Computed values

1. Nb2Cr2CN in P4mm: PET-OMat-S (machine-learned potential) lowest optical phonon frequency at Γ (imaginary shown as negative) 145.8 cm-1
2. TiCoCu2(110) surface in Pmmm, 8.7 Å film: DFT (PBE) (remark: doubtful) N(E) within ~0.2 eV of E_F 1.014 states/eV per atom, maximum spin magnetic moment on a single atom 0.421 Bohr magnetons, spin polarisation in the vicinity of the Fermi level -20.04 %
3. Be3B2O6 in P4_2/mnm: MACE-MPA-0 (machine-learned potential) atomic volume 7 Å³/atom
4. CdZnO2 in P-4m2, neutral antisite zinc on the cadmium sublattice (ZnCd), 32-atom cell: DFT (LDA) average nearest-neighbor outward relaxation at the defect site -0.184 Å, maximum atomic displacement in the host lattice 0.184 Å